According to r2SCAN, O solute at the bcc Mo Σ7 (321)[-111] STGB (interstitial solute, N/A = 5.38 nm⁻²) has a smallest distance between an oxygen atom and any molybdenum atom of 2.08 Å, a Bader charge q_B of the O impurity of -1.20 e and a Δδ_n (normal expansion, relative to clean GB) of 0.21 Å.